DFT results

When Fr2GeSe3 (space group C2/m) is calculated with r2SCAN+rVV10, the avg. Bader vol. (Fr) is 44.7 Å^3, the avg. Bader vol. (Ge) is 16.1 Å^3 and the avg. Bader vol. (Se) is 41.6 Å^3.
We ran r2SCAN on Rh9Y4Ge5 (space group #166) and found that its avg. Bader vol. (Y) is 15.2 Å^3, its avg. Bader vol. (Rh) is 19.1 Å^3 and its avg. Bader vol. (Ge) is 14.6 Å^3.
When In2Pd9La (space group #123) is calculated with r2SCAN, the avg. Bader vol. (La) is 17.8 Å^3, the avg. Bader vol. (Pd) is 17.2 Å^3 and the avg. Bader vol. (In) is 14.8 Å^3.
When C23H13Cl2NO (space group #2) is calculated with r2SCAN+rVV10, the avg. Bader vol. (C) is 10.1 Å^3, the avg. Bader vol. (H) is 6.1 Å^3, the avg. Bader vol. (O) is 17.7 Å^3, the avg. Bader vol. (N) is 13.8 Å^3 and the avg. Bader vol. (Cl) is 29.3 Å^3.
We ran r2SCAN on SrScPd2 (space group P4/mmm) and found that its avg. Bader vol. (Sr) is 19.0 Å^3, its avg. Bader vol. (Sc) is 11.1 Å^3 and its avg. Bader vol. (Pd) is 27.7 Å^3.
When YScO3 (space group P63cm) is calculated with r2SCAN, the avg. Bader vol. (Y) is 12.2 Å^3, the avg. Bader vol. (Sc) is 9.2 Å^3 and the avg. Bader vol. (O) is 15.1 Å^3.
We ran r2SCAN+U on AgCeP4O12 (space group #14) and found that its avg. Bader vol. (Ag) is 19.9 Å^3, its avg. Bader vol. (Ce) is 17.4 Å^3, its avg. Bader vol. (P) is 2.8 Å^3 and its avg. Bader vol. (O) is 15.6 Å^3.
We ran r2SCAN on SnBiF7 (space group #14) and found that its avg. Bader vol. (Bi) is 15.9 Å^3, its avg. Bader vol. (Sn) is 9.3 Å^3 and its avg. Bader vol. (F) is 15.5 Å^3.
When GaCuRhTa (space group #216) is calculated with r2SCAN, the avg. Bader vol. (Ta) is 13.7 Å^3, the avg. Bader vol. (Rh) is 18.2 Å^3, the avg. Bader vol. (Cu) is 12.4 Å^3 and the avg. Bader vol. (Ga) is 13.1 Å^3.
When Zn6Ir3Mg2 (space group #12) is calculated with r2SCAN, the avg. Bader vol. (Mg) is 5.2 Å^3, the avg. Bader vol. (Ir) is 22.8 Å^3 and the avg. Bader vol. (Zn) is 13.0 Å^3.
We ran r2SCAN+rVV10 on C17H22N2O2 (space group P1) and found that its avg. Bader vol. (C) is 9.9 Å^3, its avg. Bader vol. (H) is 5.7 Å^3, its avg. Bader vol. (O) is 16.0 Å^3 and its avg. Bader vol. (N) is 13.2 Å^3.
When SnMg15 (space group #187) is calculated with r2SCAN, the avg. Bader vol. (Mg) is 16.0 Å^3 and the avg. Bader vol. (Sn) is 53.6 Å^3.
We ran r2SCAN+U on MnLi2Cl4 (space group #74) and found that its avg. Bader vol. (Li) is 3.7 Å^3, its avg. Bader vol. (Mn) is 11.3 Å^3 and its avg. Bader vol. (Cl) is 31.3 Å^3.
We ran r2SCAN on IrCaGe (space group #62) and found that its avg. Bader vol. (Ca) is 12.8 Å^3, its avg. Bader vol. (Ir) is 25.4 Å^3 and its avg. Bader vol. (Ge) is 18.2 Å^3.
We ran r2SCAN on Sn4PdRh3Ba2 (space group #115) and found that its avg. Bader vol. (Ba) is 25.4 Å^3, its avg. Bader vol. (Rh) is 24.1 Å^3, its avg. Bader vol. (Pd) is 22.2 Å^3 and its avg. Bader vol. (Sn) is 22.9 Å^3.
We ran r2SCAN on Zn2Ag4Mg2Ba3 (space group #164) and found that its avg. Bader vol. (Ba) is 30.2 Å^3, its avg. Bader vol. (Mg) is 12.1 Å^3, its avg. Bader vol. (Ag) is 39.2 Å^3 and its avg. Bader vol. (Zn) is 25.5 Å^3.
When Ga2Mg (space group #191) is calculated with r2SCAN, the avg. Bader vol. (Mg) is 6.7 Å^3 and the avg. Bader vol. (Ga) is 23.7 Å^3.
We ran r2SCAN on MnY2Na3S6 (space group #12) and found that its avg. Bader vol. (Na) is 9.3 Å^3, its avg. Bader vol. (Y) is 14.2 Å^3, its avg. Bader vol. (Mn) is 10.8 Å^3 and its avg. Bader vol. (S) is 31.6 Å^3.
When Mn2CdSrF8 (space group #65) is calculated with r2SCAN+U, the avg. Bader vol. (Sr) is 16.8 Å^3, the avg. Bader vol. (Cd) is 14.4 Å^3, the avg. Bader vol. (Mn) is 10.7 Å^3 and the avg. Bader vol. (F) is 16.1 Å^3.
When Al2Pt9Mg (space group #123) is calculated with r2SCAN, the avg. Bader vol. (Mg) is 4.9 Å^3, the avg. Bader vol. (Pt) is 18.1 Å^3 and the avg. Bader vol. (Al) is 5.1 Å^3.
We ran r2SCAN+U on EuNpP2O8 (space group #2) and found that its avg. Bader vol. (Eu) is 15.4 Å^3, its avg. Bader vol. (Np) is 16.8 Å^3, its avg. Bader vol. (P) is 2.7 Å^3 and its avg. Bader vol. (O) is 13.6 Å^3.
When Li6CeU2N6 (space group P-3) is calculated with r2SCAN, the avg. Bader vol. (Li) is 3.2 Å^3, the avg. Bader vol. (Ce) is 18.5 Å^3, the avg. Bader vol. (U) is 17.2 Å^3 and the avg. Bader vol. (N) is 18.0 Å^3.
When FrBiCdCl6 (space group P312) is calculated with r2SCAN+rVV10, the avg. Bader vol. (Fr) is 44.4 Å^3, the avg. Bader vol. (Bi) is 20.4 Å^3, the avg. Bader vol. (Cd) is 15.9 Å^3 and the avg. Bader vol. (Cl) is 34.3 Å^3.
We ran r2SCAN on Pd4CaSrGe2 (space group #187) and found that its avg. Bader vol. (Sr) is 19.8 Å^3, its avg. Bader vol. (Ca) is 14.1 Å^3, its avg. Bader vol. (Pd) is 22.4 Å^3 and its avg. Bader vol. (Ge) is 20.9 Å^3.